r²SCAN predicts that O on As's site next to Si on Ga's site in zinc-blende GaAs (space group F-43m) (charge +2, Cs symmetry, atom: the defect's O, with 1 Si and 1 Ga as neighbours) has a bond angle Si-O-Ga of 135 degrees.